4H-SiC (P63mc), Hf on C's site, 4H polytype, hexagonal (h) C site, charge +2, Hf relaxed off the site, like an interstitial beside a vacancy, no free-carrier scattering, 1e20 defects/cm³, 300 K, relaxation-time approximation by HSE06 (partly with r2SCAN force constants) + T-matrix and Boltzmann transport (remark: the same calculation in r2SCAN missed its lab check on dopants that give free carriers; the defect's scattering is probably a little low; from a small supercell, whose images affect the defect strongly) => phonon frequency (below which 50% of the heat is carried) 2.1 THz, phonon mean free path (below which 50% of the heat is carried) 1300 nm